Relaxed structures from a DFT study of Si on In's site next to a vacancy of P in InP (F-43m)

They can include metastable forms, forms that only their symmetry keeps from distorting, and reference structures, such as a clean host or a free molecule. Many lattices were held, and may come from another functional. Learned potentials proposed many of the starting structures, and made any amorphous part.

A supercell with the defect (31 In, 31 P and 1 Si atoms), relaxed in r2SCAN:
63
Lattice="0 0 11.8134 0 11.8135 0 -11.8135 0 0" pbc="T T T"
In -8.865 2.977 0.005
In -2.989 2.981 0.018
In -5.871 5.958 0.016
In -0.022 6.003 0.069
In -8.903 8.85 0.103
In -2.839 9.242 0.289
P -10.348 1.446 1.504
P -4.426 1.457 1.47
P -1.471 4.433 1.482
P -7.374 4.454 1.488
P -4.361 7.465 1.478
P -7.356 10.328 1.486
P -10.439 7.482 1.686
In -2.84 11.524 2.571
In -2.891 5.978 2.949
Si -0.071 8.925 2.889
In -5.899 2.943 2.952
In -0.036 2.929 2.967
In -8.884 5.905 2.985
In -5.906 8.829 2.984
In -8.902 11.712 2.964
P -1.529 1.318 4.271
P -1.278 7.484 4.33
P -10.438 10.128 4.331
P -4.362 10.335 4.349
P -7.406 1.434 4.411
P -10.345 4.386 4.443
P -4.384 4.446 4.407
P -7.375 7.35 4.463
In -2.929 2.895 5.828
In -2.892 8.864 5.836
In -0.022 11.745 5.81
In -8.858 2.921 5.914
In -11.795 5.917 5.896
In -5.867 5.892 5.922
In -8.884 8.828 5.908
In -5.87 11.797 5.855
P -10.375 1.431 7.349
P -4.428 1.482 7.352
P -7.388 4.429 7.385
P -1.504 4.45 7.363
P -10.344 7.37 7.427
P -4.385 7.406 7.368
P -7.374 10.325 7.36
P -1.47 10.331 7.379
In -5.898 2.966 8.848
In 0 2.988 8.825
In -8.866 11.808 8.836
In -2.988 11.796 8.832
In -8.857 5.9 8.893
In -2.929 5.986 8.918
In -0.035 8.846 8.883
In -5.899 8.863 8.871
P -7.412 1.496 10.316
P -1.53 1.513 10.301
P -4.427 4.461 10.332
P -10.374 4.465 10.383
P -7.406 7.404 10.38
P -10.348 10.31 10.368
P -4.425 10.344 10.356
P -1.528 7.542 10.495
In -11.769 0.126 11.687
In -5.923 0.031 11.782

A supercell with the defect (31 In, 31 P and 1 Si atoms), relaxed in HSE06:
63
Lattice="0 0 11.8134 0 11.8135 0 -11.8135 0 0" pbc="T T T"
In -8.863 2.98 0.006
In -2.989 2.982 0.019
In -5.87 5.957 0.018
In -0.022 6.003 0.07
In -8.902 8.847 0.103
In -2.857 9.234 0.283
P -10.344 1.45 1.506
P -4.431 1.46 1.467
P -1.472 4.434 1.482
P -7.375 4.456 1.489
P -4.364 7.46 1.483
P -7.358 10.327 1.487
P -10.434 7.478 1.686
In -2.858 11.527 2.581
Si -0.068 8.928 2.885
In -5.9 2.944 2.95
In -0.039 2.929 2.968
In -8.883 5.903 2.989
In -2.887 5.978 2.952
In -5.906 8.828 2.985
In -8.902 11.71 2.966
P -1.529 1.317 4.272
P -1.274 7.482 4.33
P -10.434 10.127 4.335
P -7.404 1.434 4.411
P -10.344 4.384 4.444
P -4.385 4.446 4.406
P -4.365 10.329 4.355
P -7.374 7.349 4.464
In -2.928 2.896 5.827
In -2.887 8.858 5.836
In -0.022 11.742 5.811
In -8.857 2.918 5.915
In -11.79 5.917 5.896
In -5.866 5.891 5.922
In -8.883 8.825 5.91
In -5.87 11.796 5.857
P -10.376 1.429 7.349
P -4.428 1.483 7.352
P -7.389 4.429 7.385
P -1.502 4.452 7.36
P -10.344 7.371 7.429
P -4.385 7.406 7.368
P -7.375 10.325 7.358
P -1.473 10.331 7.379
In -5.899 2.966 8.848
In -0.001 2.99 8.823
In -8.863 11.807 8.834
In -2.99 11.796 8.831
In -8.857 5.899 8.895
In -2.928 5.985 8.917
In -0.038 8.846 8.884
In -5.9 8.863 8.868
P -7.414 1.498 10.317
P -1.531 1.515 10.299
P -4.428 4.462 10.331
P -10.376 4.465 10.383
P -7.404 7.403 10.379
P -10.344 10.308 10.364
P -4.432 10.347 10.352
P -1.528 7.541 10.495
In -11.741 0.148 11.667
In -5.927 0.031 11.783

A supercell with the defect (31 In, 31 P and 1 Si atoms), relaxed in PBEsol:
63
Lattice="0 0 11.8134 0 11.8135 0 -11.8135 0 0" pbc="T T T"
In -8.865 2.975 0.002
In -2.986 2.975 0.02
In -5.871 5.954 0.014
In -0.018 6 0.066
In -8.905 8.85 0.103
In -2.83 9.22 0.275
P -10.347 1.446 1.502
P -4.42 1.452 1.477
P -1.471 4.434 1.482
P -7.375 4.453 1.488
P -4.362 7.465 1.477
P -7.356 10.328 1.486
P -10.445 7.487 1.684
In -2.829 11.538 2.593
In -2.893 5.976 2.949
Si -0.091 8.935 2.878
In -5.9 2.942 2.952
In -0.032 2.932 2.965
In -8.887 5.908 2.982
In -5.905 8.83 2.983
In -8.904 11.712 2.964
P -1.524 1.33 4.282
P -1.285 7.485 4.328
P -10.445 10.13 4.326
P -4.362 10.337 4.349
P -7.405 1.433 4.412
P -10.344 4.39 4.443
P -4.386 4.446 4.407
P -7.378 7.354 4.459
In -2.932 2.901 5.835
In -2.893 8.864 5.837
In -0.02 11.746 5.813
In -8.857 2.922 5.913
In -11.796 5.922 5.891
In -5.869 5.895 5.918
In -8.888 8.832 5.905
In -5.871 11.799 5.86
P -10.372 1.432 7.349
P -4.425 1.48 7.357
P -7.386 4.43 7.383
P -1.5 4.453 7.36
P -10.344 7.371 7.423
P -4.386 7.406 7.368
P -7.375 10.325 7.36
P -1.471 10.331 7.38
In -11.812 2.989 8.824
In -5.898 2.965 8.849
In -8.865 11.812 8.838
In -2.985 11.793 8.839
In -8.856 5.901 8.891
In -2.932 5.978 8.912
In -0.031 8.848 8.882
In -5.9 8.861 8.871
P -7.407 1.494 10.319
P -1.53 1.516 10.298
P -4.425 4.457 10.334
P -10.372 4.464 10.381
P -7.405 7.402 10.381
P -10.347 10.312 10.368
P -4.42 10.337 10.362
P -1.524 7.532 10.484
In -11.784 0.117 11.697
In -5.918 0.028 11.785

A supercell with the defect (31 In, 31 P and 1 Si atoms), relaxed in RPBE:
63
Lattice="0 0 11.8134 0 11.8135 0 -11.8135 0 0" pbc="T T T"
In -8.916 2.924 0.012
In -5.872 5.964 0.011
In -0.006 5.986 0.081
In -8.93 8.869 0.079
In -2.797 9.17 0.155
In -0.3 11.66 0.153
P -10.433 1.373 1.461
P -4.419 1.47 1.458
P -7.394 4.443 1.467
P -1.465 4.42 1.483
P -4.324 7.484 1.461
P -7.367 10.328 1.485
P -10.447 7.501 1.687
In -2.795 11.658 2.64
In -5.904 2.957 2.945
In -2.864 5.986 2.943
Si -0.08 8.951 2.864
In -8.93 11.734 2.944
In -11.805 2.931 2.956
In -8.873 5.922 2.974
In -5.881 8.852 2.961
P -1.49 1.374 4.326
P -1.257 7.502 4.312
P -10.447 10.127 4.315
P -4.323 10.354 4.328
P -7.405 1.432 4.395
P -10.321 4.397 4.441
P -4.379 4.461 4.392
P -7.351 7.37 4.444
In -2.937 2.926 5.845
In -2.865 8.871 5.827
In -0.007 11.734 5.829
In -5.871 11.803 5.85
In -8.847 2.916 5.914
In -11.783 5.924 5.889
In -5.864 5.9 5.913
In -8.872 8.839 5.893
P -10.369 1.433 7.353
P -4.433 1.488 7.351
P -7.381 4.433 7.38
P -1.482 4.447 7.367
P -10.321 7.372 7.417
P -4.379 7.421 7.351
P -7.394 10.348 7.37
P -1.466 10.331 7.394
In -2.967 0.02 8.841
In -5.912 2.96 8.855
In -0.005 2.958 8.855
In -8.849 5.897 8.898
In -2.937 5.969 8.887
In -11.804 8.858 8.882
In -5.905 8.866 8.853
In -8.916 11.803 8.888
P -7.415 1.484 10.33
P -1.489 1.47 10.344
P -4.432 4.464 10.326
P -4.42 10.353 10.341
P -10.37 4.459 10.382
P -7.406 7.417 10.381
P -1.489 7.487 10.439
P -10.433 10.353 10.439
In -5.923 0.017 11.794
In -2.967 2.973 11.794
